Computed values

[PBE] Zn3Hg2S4Se in #160, (11-20) slab, 4.0 Å film: VBM depth below vacuum = 5.88 eV
[HSE06@PBE] Zn2SeTe in P3m1, (11-20) surface, 8.4 Å film: VBM depth below vacuum = 6.07 eV